DFT results

PET-OMat-S (machine-learned potential) run on nickel oxide (R-3m), -3% [1-100] uniaxial strain finished: ω_max(Γ) of the simulation cell = 534.4 cm-1, elastic strain energy = 6.214 meV per atom, uniaxial stress (tension positive) = -7.071 GPa
DFT-r2SCAN run on Zr2AsPTeSe (Cm) finished: ω_max(Γ) of the simulation cell = 313.3 cm-1, Zr2As2TeSe–Zr2P2TeSe mixing energy (Imm2 endmembers as reference) = 0.580 meV per atom
DFT-HSE06 run on CaO2 (C2/c) finished: ω_max(Γ) of the simulation cell = 961.1 cm-1
PET-OMAD-S (machine-learned potential) run on InGaSbAs (P4/nmm) finished: ω_max(Γ) of the simulation cell = 158.3 cm-1
r2SCAN+D3(BJ) run on HfZrSnSe6 (R3) finished: ω_max(Γ) of the simulation cell = 241.2 cm-1, HfSn2Se6–HfZr2Se6 mixing energy (R-3 endmembers as reference) = 24.31 meV per atom
DFT-r2SCAN run on Cu2ZnSiSeSTe2 (Cm) finished: ω_max(Γ) of the simulation cell = 419.8 cm-1, Cu2ZnSiS2Te2–Cu2ZnSiSe2Te2 mixing energy (Fmm2 endmembers as reference) = -1.240 meV per atom
DFT-r2SCAN run on Mg2Zn2SO3 (Cm) finished: ω_max(Γ) of the simulation cell = 560.0 cm-1, MgZnS2–MgZnO2 mixing energy (Cm endmembers as reference) = 49.80 meV per atom
DFT-PBEsol run on Mg4Se3S (Pm-3m) finished: ω_max(Γ) of the simulation cell = 345.6 cm-1, MgS–MgSe mixing energy (Fm-3m endmembers as reference) = 15.83 meV per atom
PET-MAD-S 1.6 (machine-learned potential) run on Pd3Mg (R-3m) finished: ω_max(Γ) of the simulation cell = 258.9 cm-1
PET-OMat-S (machine-learned potential) run on LaMn2Ge2N (Cmmm), +1% biaxial strain parallel to (001) finished: ω_max(Γ) of the simulation cell = 423.6 cm-1, elastic strain energy = 1.546 meV per atom, avg. in-plane stress (+ = tension) = 1.672 GPa
DFT-PBEsol run on Ca2SF2 (I4/mmm) finished: ω_max(Γ) of the simulation cell = 418.1 cm-1
MACE-MPA-0 (machine-learned potential) run on Sn3Si2Ge (Cm) finished: ω_max(Γ) of the simulation cell = 297.3 cm-1, SnGe–SnSi mixing energy (Imm2 endmembers as reference) = 18.22 meV per atom
DFT-PBEsol run on BaCa2Se2S (Imm2) finished: ω_max(Γ) of the simulation cell = 233.0 cm-1
DFT-r2SCAN run on Ba3SiSe2S2O (Cm) finished: ω_max(Γ) of the simulation cell = 880.3 cm-1, Ba3SiS4O–Ba3SiSe4O mixing energy (R3m endmembers as reference) = -4.652 meV per atom
DFT-PBEsol run on Mg5SeS2Te2 (Imm2) finished: ω_max(Γ) of the simulation cell = 356.8 cm-1, Mg5Se3Te2–Mg5S3Te2 mixing energy (Imm2 endmembers as reference) = 1.199 meV per atom
DFT-r2SCAN run on Ca2In2I3Cl3 (Cm) finished: ω_max(Γ) of the simulation cell = 215.5 cm-1, CaInCl3–CaInI3 mixing energy (Cmcm endmembers as reference) = 6.058 meV per atom